First-principles data

## amorphous InGaZnO4 of low density (5.53 g/cm³), O vacancy (charge +1; the missing O was bonded to 2 In and 1 Ga; nearest metals Ga at 1.3 Å, In at 1.9 Å, In at 2.7 Å, Ga at 3.3 Å and Zn at 3.6 Å)
DFT-HSE06 results
remark: not checked against measurements; a learned potential made the glass
energy measured from the midpoint of the two neighbouring charge states' energies (never thermodynamically stable if positive): 0.96 eV